Computed values

When the attack of aqueous HF on GeH(SiH₃)₂–H (molecular model of SiGe) with Ge–H bond rupture (3 extra explicit H2O, [etchant] = 1 M, direct route, no adduct) is calculated with ωB97M-V/C-PCM//B3LYP-D4 (remark: this method missed its lab check; ωB97M-V's barriers for Ge and SiGe are far above those from measured etch rates), the overall free-energy barrier ΔG‡ (25 °C, largest climb from the reactants or any earlier minimum) is 155.6 kJ/mol and the per-bond log10 TST rate (rate in s⁻¹) for 1 M etchant at T = 25 °C is -14.5.
We ran harmonic transition-state theory on RPBE//rev-vdW-DF2 on the surface reaction SiF₃CH₃_ads → SiF₂CH₃_ads + F_ads on single-crystal Mo(110) (remark: DFT didn't follow the whole path; the reactant is unbound in this method, so this means little) and found that its decadic logarithm of the forward rate coefficient in s⁻¹ at 200 °C is 3.9, its decadic logarithm of the forward rate coefficient in s⁻¹ at 300 °C is 5.2 and its decadic logarithm of the forward rate coefficient in s⁻¹ at 400 °C is 6.0.